Calculated properties

the reaction NH3* → NH2* + H* on Ru(10-15) precovered with 1.8 (EtCp) per nm², 1.69 nm² cell by optB88-vdW//rev-vdW-DF2 (remark: the same calculation in rev-vdW-DF2 missed its lab check on clean surfaces' barriers; any barrier to entering the layer is left out) → transition-state energy relative to the gas-phase reactant -0.06 eV